Calculated properties

Task: estimate the GFN1-xTB (tight binding) result for In3Ga4P6As (space group R3m) (+1.5% biaxial strain in the (0001) plane).
Answer: total energy per atom referenced to zero strain 4.309 meV per atom and mean biaxial stress (tension positive) 1.904 GPa